DFT results

Task: estimate the the study of a defect (r²SCAN+rVV10, against HSE06's band edges) result for Te-site Si in tetragonal ordered Mg₀.₅Zn₀.₅Te in P4̄m2, tetragonal.
Answer: defect formation energy (DFE) with E_F at the center of the band gap, under defect-favoring growth conditions 2.49 eV

Q: What does the study of a defect (r²SCAN, against HSE06's band edges) give for Zn-site Ag in monoclinic Zn₂Si₂SbAs₃ in C2, monoclinic?
A: The defect formation energy (DFE) with E_F at the center of the band gap, under defect-favoring growth conditions is 0.77 eV and the formation energy of the defect on its preferred site (Fermi level at midgap, most favourable chemical potentials) is 0.77 eV.